AgIn2SbTe2 (I-4m2), temperature: 300, bands: hse06, doping: 20; Boltzmann transport at a constant relaxation time (r2SCAN's bands fitted to HSE06's, with spin-orbit coupling); power factor S²σ at optimal electron doping at 300 K for a relaxation time of 10 fs: 0.7 μW/(cm K²); maximum n-type power factor along the best axis at 300 K (τ = 10 fs): 0.7 μW/(cm K²); peak σS² along the most favorable axis relative to σS² along the least favorable axis at equal n-type doping (300 K): 1.0; constant-relaxation-time thermoelectric power for 10²⁰ holes/cm³ at 300 K: 90 μV K⁻¹; p-type conductivity mass at 300 K and a doping level of 10²⁰ cm⁻³: 0.48 m₀; Fermi surface complexity factor at 300 K for a hole concentration of 10²⁰ cm⁻³: 1.7